DFT results

- AbA/CaC/AcA/CbC/BcB-stacked 5-layer WS2, sites lettered from the bottom, anions in capitals: rev-vdW-DF2 (remark: not checked against measurements) mean electrostatic potential at layer 2's atoms minus layer 1's (from the bottom) 68.3 mV, mean electrostatic potential at layer 3's atoms minus layer 2's (from the bottom) 0.1 mV, mean electrostatic potential at layer 4's atoms minus layer 3's (from the bottom) -60.8 mV, mean electrostatic potential at layer 5's atoms minus layer 4's (from the bottom) -8.9 mV
- 5-layer stack of BN in Ab Ca Ab Ca Ab stacking, sites lettered from the bottom, anions in capitals: optB86b-vdW (remark: not checked against measurements) mean electrostatic potential at layer 2's atoms minus layer 1's (from the bottom) -112.4 mV, mean electrostatic potential at layer 3's atoms minus layer 2's (from the bottom) 135.2 mV, mean electrostatic potential at layer 4's atoms minus layer 3's (from the bottom) -135.2 mV, mean electrostatic potential at layer 5's atoms minus layer 4's (from the bottom) 112.4 mV
- AbA/BcB/AbA/BaB-stacked 4L WSe2, sites lettered from the bottom, anions in capitals: HSE06 on r²SCAN+rVV10 geometries (remark: not checked against measurements) mean electrostatic potential at layer 2's atoms minus layer 1's (from the bottom) -36.1 mV, mean electrostatic potential at layer 3's atoms minus layer 2's (from the bottom) 44.1 mV, mean electrostatic potential at layer 4's atoms minus layer 3's (from the bottom) -7.1 mV